First-principles data

Formula, Case, Method, Remark, Result
"Si(110), with one H on each top Si atom", "reaction Si-H* + SiHCl3 → Si-SiHCl2* + HCl, 1.25 nm² cell", r²SCAN+rVV10, -, H-Cl distance at the transition state (a bond that the reaction forms) 1.74 Å; Si-Si distance at the transition state (a bond that the reaction forms) 2.65 Å; Si-H distance at the transition state (a bond that the reaction breaks) 1.83 Å; Si-Cl distance at the transition state (a bond that the reaction breaks) 2.68 Å; lower bound on the transition state's imaginary frequency 808 cm-1
a-HfO₂ (6.7 OH/nm²) after dissociative adsorption of MoOCl₄ into MoOCl₃* and Cl*, "reaction MoOCl3* + H2 → MoHOCl2* + HCl, slab cell with a surface area of 1.19 nm²", r²SCAN+rVV10, one patch of a glass that a learned potential made; the precursor's own reaction is doubtful; the reference surface relaxed to a lower form, H-Cl distance at the transition state (a bond that the reaction forms) 1.62 Å; Mo-H distance at the transition state (a bond that the reaction forms) 1.91 Å; H-H distance at the transition state (a bond that the reaction breaks) 0.94 Å; Mo-Cl distance at the transition state (a bond that the reaction breaks) 3.12 Å; lower bound on the transition state's imaginary frequency 325 cm-1; zero-point correction to the transition-state energy (relative to the separated reactants) 0.10 eV
amorphous SiO2 with 4.1 OH per nm², "reaction O-H* + O-HfCl3* → (O)2HfCl2* + HCl (later ligand exchange; following O-H* + HfCl4 → O-HfCl3* + HCl; the grafted Hf is bonded to one O and one OH of the surface), 1.45 nm² cell", r²SCAN+rVV10, one patch of a glass that a learned potential made, H-Cl distance at the transition state (a bond that the reaction forms) 1.29 Å; O-H distance at the transition state (a bond that the reaction breaks) 2.32 Å; Hf-Cl distance at the transition state (a bond that the reaction breaks) 3.13 Å; lower bound on the transition state's imaginary frequency 47 cm-1
Cu₂O(100) with 5.6×10¹⁴ cm⁻² bridging OH (copper native oxide model), "reaction O-H* + MoCl5 → O-MoCl4* + HCl, slab cell with a surface area of 1.43 nm²", r²SCAN+rVV10, -, H-Cl distance at the transition state (a bond that the reaction forms) 1.38 Å; Mo-O distance at the transition state (a bond that the reaction forms) 1.98 Å; O-H distance at the transition state (a bond that the reaction breaks) 1.51 Å; Mo-Cl distance at the transition state (a bond that the reaction breaks) 2.78 Å; lower bound on the transition state's imaginary frequency 298 cm-1; zero-point correction to the transition-state energy (relative to the separated reactants) -0.14 eV
H/Ge(100)-(2×1) at one H per dimer atom, "reaction Ge-H* + SiH2Cl2 → Ge-SiH2Cl* + HCl, slab cell with a surface area of 1.28 nm²", r²SCAN+rVV10, -, H-Cl distance at the transition state (a bond that the reaction forms) 1.87 Å; Si-Ge distance at the transition state (a bond that the reaction forms) 2.74 Å; Ge-H distance at the transition state (a bond that the reaction breaks) 1.80 Å; Si-Cl distance at the transition state (a bond that the reaction breaks) 2.77 Å; lower bound on the transition state's imaginary frequency 536 cm-1
monoclinic ZrO₂(1̄11) with a bridging hydroxyl coverage of 4.5 OH/nm², "reaction O-HfCl3* + H2O → O-HfCl2(OH)* + HCl (co-reactant's ligand exchange; following O-H* + HfCl4 → O-HfCl3* + HCl; the grafted Hf is bonded to two O and one OH of the surface), lateral cell area of 1.33 nm²", r²SCAN+rVV10, the saddle covers only part of the step, H-Cl distance at the transition state (a bond that the reaction forms) 1.94 Å; Hf-O distance at the transition state (a bond that the reaction forms) 2.23 Å; O-H distance at the transition state (a bond that the reaction breaks) 1.01 Å; Hf-Cl distance at the transition state (a bond that the reaction breaks) 3.46 Å; lower bound on the transition state's imaginary frequency 76 cm-1
a-Al₂O₃ with an OH site density of 7.2 sites/nm², "reaction O-H* + Si(nPr)Cl3 → O-Si(nPr)Cl2* + HCl (Si(nPr)Cl3 = trichloro(propyl)silane), slab cell with a surface area of 1.11 nm²", r²SCAN+rVV10, one patch of a glass that a learned potential made; other bonds change too; the slab has a lower form, H-Cl distance at the transition state (a bond that the reaction forms) 1.78 Å; Si-O distance at the transition state (a bond that the reaction forms) 1.69 Å; O-H distance at the transition state (a bond that the reaction breaks) 1.05 Å; Si-Cl distance at the transition state (a bond that the reaction breaks) 2.65 Å; lower bound on the transition state's imaginary frequency 138 cm-1; zero-point correction to the transition-state energy (relative to the separated reactants) 0.03 eV
β-Si₃N₄(0001) with 6.0 × 10¹⁴ cm⁻² OH and 6.0 × 10¹⁴ cm⁻² NH, "reaction O-H* + HfCpCl3 → O-Hf(C5H5)Cl2* + HCl (HfCpCl3 = trichloro(cyclopentadienyl)hafnium), slab cell with a surface area of 1.50 nm²", r²SCAN+rVV10, the slab has a lower form, H-Cl distance at the transition state (a bond that the reaction forms) 1.39 Å; Hf-O distance at the transition state (a bond that the reaction forms) 2.03 Å; O-H distance at the transition state (a bond that the reaction breaks) 1.45 Å; Hf-Cl distance at the transition state (a bond that the reaction breaks) 3.16 Å; lower bound on the transition state's imaginary frequency 96 cm-1; zero-point correction to the transition-state energy (relative to the separated reactants) -0.10 eV
bixbyite In₂O₃(111) with a bridging hydroxyl coverage of 3.4 OH/nm², "reaction O-H* + HfCl4 → O-HfCl3* + HCl (first ligand exchange), lateral cell area of 1.78 nm²", r²SCAN+rVV10, the saddle may be that of another motion, H-Cl distance at the transition state (a bond that the reaction forms) 1.29 Å; Hf-O distance at the transition state (a bond that the reaction forms) 1.88 Å; O-H distance at the transition state (a bond that the reaction breaks) 2.60 Å; Hf-Cl distance at the transition state (a bond that the reaction breaks) 2.96 Å; lower bound on the transition state's imaginary frequency 154 cm-1
"Si0.5Ge0.5(100), with OH on each dimer's Si and H on its Ge, on alternate sides of the row", "reaction O-H* + HfCl4 → O-HfCl3* + HCl (first ligand exchange), lateral cell area of 1.22 nm²", r²SCAN+rVV10, one random arrangement of the alloy, H-Cl distance at the transition state (a bond that the reaction forms) 1.43 Å; Hf-O distance at the transition state (a bond that the reaction forms) 1.99 Å; O-H distance at the transition state (a bond that the reaction breaks) 1.40 Å; Hf-Cl distance at the transition state (a bond that the reaction breaks) 2.70 Å; lower bound on the transition state's imaginary frequency 454 cm-1
wurtzite CoO(0001) with 5.7 bridging OH per nm² (a model of native cobalt oxide), "reaction O-H* + MoO2Cl2 → O-MoO2Cl* + HCl, slab cell with a surface area of 1.40 nm²", r²SCAN+rVV10, a structure isn't fully relaxed; other bonds change too, H-Cl distance at the transition state (a bond that the reaction forms) 1.84 Å; Mo-O distance at the transition state (a bond that the reaction forms) 2.09 Å; O-H distance at the transition state (a bond that the reaction breaks) 1.01 Å; lower bound on the transition state's imaginary frequency 112 cm-1
hydroxylated hexagonal La₂O₃(0001) with a surface OH concentration of 10.0 × 10¹⁴ cm⁻², "reaction O-H* + O-HfCl3* → (O)2HfCl2* + HCl (later ligand exchange; following O-H* + HfCl4 → O-HfCl3* + HCl; the grafted Hf is bonded to one O and two OH of the surface), lateral cell area of 1.20 nm²", r²SCAN+rVV10, the saddle may be that of another motion, H-Cl distance at the transition state (a bond that the reaction forms) 1.29 Å; O-H distance at the transition state (a bond that the reaction breaks) 2.76 Å; Hf-Cl distance at the transition state (a bond that the reaction breaks) 2.94 Å; lower bound on the transition state's imaginary frequency 209 cm-1
hydroxylated β-Ga₂O₃(010) with 5.8 terminal and 5.8 bridging OH/nm², "reaction O-H* + ZrCl4 → O-ZrCl3* + HCl (first ligand exchange), lateral cell area of 1.37 nm²", r²SCAN+rVV10, other bonds change too, H-Cl distance at the transition state (a bond that the reaction forms) 1.36 Å; Zr-O distance at the transition state (a bond that the reaction forms) 1.98 Å; O-H distance at the transition state (a bond that the reaction breaks) 1.51 Å; Zr-Cl distance at the transition state (a bond that the reaction breaks) 3.12 Å; lower bound on the transition state's imaginary frequency 85 cm-1
amorphous InGaZnO₄ surface bearing 6.9 OH groups per nm², "reaction O-H* + Si2Cl6 → O-Si(SiCl3)Cl2* + HCl (first ligand exchange; SiCl3 = trichlorosilyl), lateral cell area of 1.16 nm²", r²SCAN+rVV10, one patch of a glass that a learned potential made, H-Cl distance at the transition state (a bond that the reaction forms) 1.85 Å; Si-O distance at the transition state (a bond that the reaction forms) 1.69 Å; O-H distance at the transition state (a bond that the reaction breaks) 1.03 Å; Si-Cl distance at the transition state (a bond that the reaction breaks) 2.81 Å; lower bound on the transition state's imaginary frequency 94 cm-1
"θ-TaN(0001), with a full layer of NH in the places of the next N", "reaction N-H* + HfCl4 → N-HfCl3* + HCl, slab cell with a surface area of 0.89 nm²", r²SCAN+rVV10, its electronic state is in doubt, H-Cl distance at the transition state (a bond that the reaction forms) 1.49 Å; Hf-N distance at the transition state (a bond that the reaction forms) 2.19 Å; N-H distance at the transition state (a bond that the reaction breaks) 1.43 Å; Hf-Cl distance at the transition state (a bond that the reaction breaks) 3.34 Å; lower bound on the transition state's imaginary frequency 627 cm-1; zero-point correction to the transition-state energy (relative to the separated reactants) -0.15 eV
"TiN(111), with a full layer of O in the places of the next N, and H on one O in three", "reaction O-H* + TiCl4 → O-TiCl3* + HCl, 0.93 nm² cell", r²SCAN+rVV10, a structure isn't fully relaxed, H-Cl distance at the transition state (a bond that the reaction forms) 1.33 Å; Ti-O distance at the transition state (a bond that the reaction forms) 1.86 Å; O-H distance at the transition state (a bond that the reaction breaks) 1.66 Å; Ti-Cl distance at the transition state (a bond that the reaction breaks) 3.19 Å; lower bound on the transition state's imaginary frequency 77 cm-1; zero-point correction to the transition-state energy (relative to the separated reactants) -0.09 eV
"AlN(10-10), with one OH on each top Al and one H on each top N", "reaction O-H* + HfCl4 → O-HfCl3* + HCl (first ligand exchange), 0.93 nm² cell", r²SCAN+rVV10, -, H-Cl distance at the transition state (a bond that the reaction forms) 1.69 Å; Hf-O distance at the transition state (a bond that the reaction forms) 2.08 Å; O-H distance at the transition state (a bond that the reaction breaks) 1.08 Å; Hf-Cl distance at the transition state (a bond that the reaction breaks) 3.19 Å; lower bound on the transition state's imaginary frequency 81 cm-1